First-principles data

* HfS2(0001) (P-3m1)/Bi2Te2S(0001) (R-3m): r²SCAN+rVV10 interfacial work of separation 0.235 J/m^2, shortest distance across the interface 3.58 Å, potential step due to the interface dipole 0.113 eV
* SrGa4O7(100) (C2/c)/MoS2(0001) (P6_3/mmc): r²SCAN+rVV10 interfacial work of separation 0.614 J/m^2, shortest distance across the interface 2.42 Å, potential step due to the interface dipole 0.945 eV
* LiF(100) (Fm-3m)/AlO2H(100) (Pnma): r²SCAN+rVV10 interfacial work of separation 0.446 J/m^2, shortest distance across the interface 2.09 Å, potential step due to the interface dipole 0.134 eV
* GaN(11-20) (P6_3mc)/ZnGa2S4(100) (I-4): r²SCAN+rVV10 interfacial work of separation 0.420 J/m^2, shortest distance across the interface 2.43 Å, potential step due to the interface dipole 0.801 eV
* TaS2(0001) (P6_3/mmc)/Hf(0001) (P6_3/mmc), lattice match 2: r²SCAN+rVV10 interfacial work of separation 4.80 J/m^2, shortest distance across the interface 2.58 Å, ΔΦ (TaS2 relative to Hf) 1.40 eV
* Au(100) (Fm-3m)/4H SiC(10-10): r²SCAN+rVV10 (remark: this method failed a lab check: work of separation) interfacial work of separation 2.72 J/m^2
* Hf(0001) (P6_3/mmc)/PdGe(111) (Pnma): r²SCAN+rVV10 interfacial work of separation 3.73 J/m^2, shortest distance across the interface 2.66 Å, ΔΦ (Hf relative to PdGe) -0.0592 eV
* Na3P(0001) (P6_3/mmc)/Ge2Sb2Te5(0001) (P-3m1): r²SCAN+rVV10 interfacial work of separation 0.442 J/m^2, shortest distance across the interface 3.17 Å, potential step due to the interface dipole -1.63 eV
* Mo(100) (Im-3m)/Ni3P(100) (I-4), lattice match 2: r²SCAN+rVV10 interfacial work of separation 5.01 J/m^2, shortest distance across the interface 2.39 Å, ΔΦ (Mo relative to Ni3P) -0.703 eV
* SrS(100) (Fm-3m)/LaAsTe(101) (Pnma): r²SCAN+rVV10 interfacial work of separation 0.591 J/m^2, shortest distance across the interface 2.88 Å, potential step due to the interface dipole -0.723 eV
* Fm-3m NaBr(100) on P4/nmm BaHfN2(001), fit 2: r²SCAN+rVV10 interfacial work of separation 0.296 J/m^2, shortest distance across the interface 2.49 Å, potential step due to the interface dipole 0.647 eV
* Pna21 ZnSiN2(100) on P63/mmc GaS(0001): r²SCAN+rVV10 interfacial work of separation 0.390 J/m^2, shortest distance across the interface 3.10 Å, potential step due to the interface dipole 0.268 eV
* NaCl(100) (Fm-3m)/CuAlS2(110) (I-42d): r²SCAN+rVV10 interfacial work of separation 0.374 J/m^2, shortest distance across the interface 2.30 Å, potential step due to the interface dipole -2.07 eV
* YTaO4(001) (P2/c)/Y2MoO6(010) (C2/c), lattice match 2: r²SCAN+rVV10 interfacial work of separation 2.48 J/m^2, shortest distance across the interface 2.20 Å, potential step due to the interface dipole 0.408 eV
* PtSn(10-11) (P6_3/mmc)/TiO2(100) (P4_2/mnm): r²SCAN+rVV10 (remark: this method failed a lab check: work of separation) interfacial work of separation 0.673 J/m^2
* R-3 BaSnF6(01-12) on Fm-3m ZrO2(110): r²SCAN+rVV10 interfacial work of separation 1.56 J/m^2, shortest distance across the interface 1.95 Å, potential step due to the interface dipole 0.891 eV
* Fm-3m VN(100) on Fm-3m HfN(100): r²SCAN+rVV10 interfacial work of separation 2.00 J/m^2, shortest distance across the interface 2.32 Å, ΔΦ (VN relative to HfN) 1.60 eV
* AuSn(10-10) (P6_3/mmc)/WS2(0001) (P6_3/mmc): r²SCAN+rVV10 (remark: this method failed a lab check: work of separation) interfacial work of separation 0.354 J/m^2
* AgAlS2(101) (I-42d)/LaNbO4(22-1) (C2/c): r²SCAN+rVV10 interfacial work of separation 1.18 J/m^2, shortest distance across the interface 1.76 Å, potential step due to the interface dipole 1.46 eV
* P63mc AlN(0001)A on F-43m BP(111)B, fit 2: r²SCAN+rVV10 interfacial work of separation 4.04 J/m^2, shortest distance across the interface 1.52 Å, potential step due to the interface dipole -1.60 eV
* RbF(100) (Fm-3m)/InGaN2(100) (Pmc2_1) [wurtzite (11-20)]: r²SCAN+rVV10 interfacial work of separation 0.980 J/m^2, shortest distance across the interface 2.37 Å, potential step due to the interface dipole -2.88 eV
* BeF2(10-10) (P3_121)/BeSiN2(010) (Pna2_1): r²SCAN+rVV10 interfacial work of separation 2.24 J/m^2, shortest distance across the interface 1.65 Å, potential step due to the interface dipole 1.84 eV
* Cmcm ZrSi(010) on Fdd2 Sr3P4(010): r²SCAN+rVV10 (remark: this method failed a lab check: work of separation) interfacial work of separation 0.980 J/m^2
* Fm-3m TbN(100) on Immm Rb2PtS2(001): r²SCAN+rVV10 interfacial work of separation 0.410 J/m^2, shortest distance across the interface 2.83 Å, potential step due to the interface dipole 2.18 eV
* Ni(001) on TaN(10−11) (ε-TaN structure): r²SCAN+rVV10 interfacial work of separation 3.83 J/m^2, work of adhesion Wad (at most 2γ_metal) 3.83 J/m^2, contact angle θ 71.6 deg, interfacial separation 1.41 Å
* Co(0001) (P6_3/mmc)/TiGe2(001) (Fddd): r²SCAN+rVV10 interfacial work of separation 3.91 J/m^2, shortest distance across the interface 2.33 Å, ΔΦ (Co relative to TiGe2) 1.11 eV
* LiCl(100) (Fm-3m)/LiCoO2(10-14) (R-3m): r²SCAN+rVV10 interfacial work of separation 0.444 J/m^2, shortest distance across the interface 1.97 Å, potential step due to the interface dipole 0.221 eV
* Fm-3m Xe(100) on F-43m CdTe(100): r²SCAN+rVV10 interfacial work of separation 0.131 J/m^2, shortest distance across the interface 4.18 Å, potential step due to the interface dipole -0.141 eV
* TlI(010) (Cmcm)/4H SiC(10-10): r²SCAN+rVV10 interfacial work of separation 0.771 J/m^2, shortest distance across the interface 2.40 Å, potential step due to the interface dipole -0.694 eV
* Im-3m W(100) on Pm-3n Nb3Ge(100): r²SCAN+rVV10 interfacial work of separation 5.67 J/m^2, shortest distance across the interface 2.73 Å, ΔΦ (W relative to Nb3Ge) 0.509 eV
* C2/m Al2O3(100) on Fm-3m CrN(100): r²SCAN+rVV10 interfacial work of separation 2.79 J/m^2, shortest distance across the interface 1.98 Å, potential step due to the interface dipole -0.296 eV
* Pd2Si(11-21) (P-62m)/V2AlC(0001) (P6_3/mmc): r²SCAN+rVV10 interfacial work of separation 4.45 J/m^2, shortest distance across the interface 2.45 Å, ΔΦ (Pd2Si relative to V2AlC) 0.127 eV